First-principles data

crystal, space group, system, method, remark, result
ordered InSe0.5S0.5, P-6m2, "Sb_Se center, x_Sb = 12.5%", PBE+D3(BJ), doubtful, total spin moment per cell 0.425 μB; largest on-site spin moment 0.090 μB
CoPdGe2, Pmn21, "(100) surface plane, 10.2 Å thin film", GGA-PBE, -, density of states within about 0.2 eV of the Fermi energy 0.499 states/eV per atom